Calculated properties

RhGe2Te2Se2 [C2/m] | r2SCAN+rVV10 | EFG tensor eigenvalue V$_{zz}$ for Te: 24.2 ×10²¹ V/m² | quadrupole asymmetry parameter for tellurium: 0.43 | EFG tensor eigenvalue V$_{zz}$ for Se: -20.8 ×10²¹ V/m² | quadrupole asymmetry parameter for selenium: 0.46
Sn$_{5}$Li$_{2}$ [P4/mbm] | r²SCAN | PDOS(E$_{F}$) of tin 5s orbitals per eV per atom of Sn: 0.081 | PDOS(E$_{F}$) of tin 5p orbitals per eV per atom of Sn: 0.42
Ta4NiB [P4/mcc] | r²SCAN | formation energy: -0.4 eV per atom
BaAl$_{2}$(CO$_{3}$)$_{2}$(OH)$_{4}$·3H$_{2}$O [P-1] | r2SCAN+rVV10 | B$_{0}$: 48 GPa